Calculated properties

Crystal	Space group	System	Functional	Remark	Result
ordered MgGa4.5Al0.5	P4/mmm	-	SCAN+rVV10	-	density of states within about 0.4 eV of the Fermi level 0.354 states/eV per atom
In2GaP2As	P-3m1	Se substituting for As, 1 in 4	PBEsol	-	density of states within about 0.4 eV of the Fermi level 0.427 states/eV per atom
Ti8Sn	I4/mmm	neutral antisite Sn on the Ti sublattice (next to 1 Sn and 11 Ti), 27-atom cell	r2SCAN+SOC	-	density of states within about 0.4 eV of the Fermi level 1.152 states/eV per atom
NbMoCN	P-6m2	Mn-on-Mo substitution, 1 in 8	HSE06	-	density of states within about 0.4 eV of the Fermi level 0.276 states/eV per atom
PtNi3	I4/mmm	neutral Ni vacancy (site 3 of 3), 32-atom cell	r2SCAN+rVV10	-	density of states within about 0.4 eV of the Fermi level 1.068 states/eV per atom; spin polarisation near the Fermi level -73.60 %; net spin moment of the cell 21.76 μB; largest spin moment on one atom 0.998 μB
WRu3CoSi5	P4mm	Cu-on-Ru substitution (next to 1 Co, 4 Ru, 8 Si and 1 W), 1 in 12	PBEsol	-	density of states within about 0.4 eV of the Fermi level 0.472 states/eV per atom
Sr4SbTe3	Pm-3m	neutral missing Te atom, 32-atom cell	HSE06	-	density of states within about 0.4 eV of the Fermi level 0.413 states/eV per atom
Al10As3P5Sb2	Pm	-	AM05	-	density of states within about 0.4 eV of the Fermi level 0.288 states/eV per atom
Mo2Cr3Fe	R-3m	neutral C interstitial, 24-atom cell	PBEsol	-	density of states within about 0.4 eV of the Fermi level 1.118 states/eV per atom
WGeSi	Fmm2	-	PBEsol	-	density of states within about 0.4 eV of the Fermi level 0.200 states/eV per atom
ScPtGa	P-6m2	-	r2SCAN+rVV10	-	density of states within about 0.4 eV of the Fermi level 0.536 states/eV per atom
Rh3Ge2	P-3m1	Si-on-Ge substitution, 1 in 12	N12	doubtful	density of states within about 0.4 eV of the Fermi level 0.325 states/eV per atom
WNi12Zn3	P4/mmm	Co-on-Ni substitution (site 4 of 5), 4.17% Co	r2SCAN	-	density of states within about 0.4 eV of the Fermi level 0.710 states/eV per atom; spin polarisation near the Fermi level -48.10 %; net spin moment of the cell 7.105 μB; largest spin moment on one atom 1.093 μB
Sc3GeN2	P63/mmc	O substituting for N, 1 in 12	PBEsol	-	density of states within about 0.4 eV of the Fermi level 0.234 states/eV per atom
RuPtAl2	P4/mmm	-	optB86b-vdW	-	density of states within about 0.4 eV of the Fermi level 0.197 states/eV per atom
Ba2Au	I4/mmm	neutral Au vacancy, 27-atom cell	vdW-DF2	-	density of states within about 0.4 eV of the Fermi level 1.030 states/eV per atom
La5Sb3Br	P63/mcm	-	optB88-vdW	-	density of states within about 0.4 eV of the Fermi level 0.708 states/eV per atom
Nb2WRh3Al6	Cmmm	-	revTPSS	-	density of states within about 0.4 eV of the Fermi level 0.450 states/eV per atom
Co2B	I4/mcm	Sb-on-Co substitution, 1 in 16	PBEsol	-	density of states within about 0.4 eV of the Fermi level 0.957 states/eV per atom; spin polarisation near the Fermi level -41.79 %; largest spin moment on one atom 1.244 μB
MgHf2In3	Cmmm	Li-on-Mg substitution, 1 in 6	r2SCAN	-	density of states within about 0.4 eV of the Fermi level 0.341 states/eV per atom
Sr2LuWO6	C2/m	neutral native Sr interstitial, 30-atom cell	r2SCAN	-	density of states within about 0.4 eV of the Fermi level 0.382 states/eV per atom
Ba5V5O14	P-3m1	Lu substituting for Ba (9-fold site), 1 in 5	MS0	-	density of states within about 0.4 eV of the Fermi level 0.343 states/eV per atom; spin polarisation near the Fermi level 65.67 %; net spin moment of the cell 6.774 μB; largest spin moment on one atom 2.242 μB
C14 Laves phase CaCd2	-	-	r2SCAN+SOC	-	density of states within about 0.4 eV of the Fermi level 0.458 states/eV per atom
HfMnSi	Pnma	As-on-Si substitution, 12.5% As	PBEsol	-	density of states within about 0.4 eV of the Fermi level 0.692 states/eV per atom; net spin moment of the cell 12.08 μB; largest spin moment on one atom 1.728 μB